Computed values

compound; symmetry; system; method; result
Mg3ZnSi2O8; Cm; +3% uniaxial strain along [001]; HSE06 hybrid DFT; lowest optical phonon at the zone centre (negative if imaginary) 80.72 cm⁻¹
Be2CdZnSe4; R3m; -; DD-r2SCANH; calculated smallest direct gap 2.947 eV
Na6H4IBr; C2/m; -; PET-OMat-S (machine-learned potential); formation energy -0.56 eV/atom
SbB3P2As2; P3m1; -; HSE06 hybrid DFT; bulk modulus 84 GPa